Simulation summary

Task: estimate the DFT (r2SCAN) result for TaMoN in contact with O-terminated diamond(001).
Answer: interface energy -3.97 J/m²

Q: What does r2SCAN+rVV10 give for La₂Zr₂O₇(110) [Fd3̄m] on top of W(110) [Im3̄m] (remark: an idealized interface; this method failed its lab check)?
A: The inverse interface capacitance with frozen ions is 4.3 m²/F and the added equivalent oxide thickness with frozen ions is 1.5 Å.

Q: What does r2SCAN+rVV10 give for ScAl₃(110) [Pm3̄m] on top of TiB(101) [Pnma]?
A: The work of separation is 3.50 J/m², the shortest distance across is 2.16 Å and the contact potential is 0.86 eV.

Q: What does HSE06+SOC give for AlAs0.9375P0.0625/Al0.1875Ga0.8125As on GaAs(001)?
A: The electron barrier from the first layer into the second is 0.056 eV, the hole barrier from the first layer into the second is -0.508 eV, the computed first layer's gap is 1.987 eV and the computed second layer's gap is 1.534 eV.

Q: What does r2SCAN+rVV10 give for Pt₃Sn(111)/InTaO₄(010) (remark: this method failed a lab check: a work of adhesion's change between two substrates)?
A: The work of separation is 1.38 J/m², the work of adhesion (at most twice the metal's surface energy) is 1.38 J/m² and the contact angle is 101 degrees.

Task: estimate the DFT (r2SCAN) result for TaNi2Ga on ZnTe(110).
Answer: interface energy 1.10 J/m²

Task: estimate the r2SCAN+rVV10 result for La(111)/YF₃(001) (remark: this method failed a lab check: a work of adhesion's change between two substrates).
Answer: work of separation 0.99 J/m², work of adhesion (at most twice the metal's surface energy) 0.99 J/m² and contact angle 81 degrees

Task: estimate the r2SCAN+rVV10 result for SrBi₂Ta₂O₉(100) [Cmc2₁] on top of BiOCl(001) [P4/nmm].
Answer: work of separation 0.42 J/m², shortest distance across 2.90 Å and interface dipole 0.63 eV

Task: estimate the r2SCAN+rVV10 result for Ta₃S₂(010) [Aem2] on top of PdGe(011) [Pnma].
Answer: work of separation 0.63 J/m², shortest distance across 2.59 Å and contact potential 0.27 eV

Task: estimate the a dielectric-dependent hybrid+SOC result for the K₀.₅Na₀.₅NbO₃–SrZrO₃ heterointerface on BaTiO₃(001) (remark: this method failed a lab check: barrier for electrons).
Answer: electron barrier from the first layer into the second 2.420 eV

Task: estimate the r2SCAN+rVV10 with HSE06 band edges result for a PrSF(001) [P4/nmm]/BaCu₂O₂(001) [I4₁/amd] junction (remark: 4f levels left out).
Answer: valence offset (film less substrate) -0.06 eV and conduction offset (film less substrate) -0.56 eV

Q: What does DFT (r2SCAN) give for substitutional N on the Si site at the Er₃Si₅(112̄1)/Si(001) interface (1.69·10¹⁴ at./cm²) (remark: another sort of site lies lower; a lone dopant may differ; an idealized interface; this method failed its lab check)?
A: The electron barrier is 0.55 eV and the hole barrier is 0.23 eV.